Simulation summary

Within r2SCAN on HSE06 geometries, the complex formed by Sc incorporated on the Al sublattice and B incorporated on the Al sublattice in w-AlN (charge +1, spin 1/2, about Cs symmetry, nucleus: Al with 4 N at 1.88 to 1.90 Å, 4.61 Å from the atom with the most spin, mean of 2 alike) (remark: the isotropic part lacks core polarization) is found to have an isotropic ²⁷Al hyperfine coupling a of 4.04 MHz and an axial ²⁷Al hyperfine coupling b (A∥ = a + 2b) of 1.31 MHz.

Within DD-PBE0 on HSE06 geometries, the complex formed by Si incorporated on the Al sublattice and C incorporated on the Al sublattice in alpha-Al₂O₃ (space group #167) (charge +1, spin 1/2, about C3 symmetry, nucleus: Al with 6 O at 1.84 to 1.97 Å, 2.84 Å from the atom with the most spin, mean of 3 alike) (remark: the isotropic part lacks core polarization) is found to have an isotropic ²⁷Al hyperfine coupling a of 2.41 MHz and an axial ²⁷Al hyperfine coupling b (A∥ = a + 2b) of 0.96 MHz.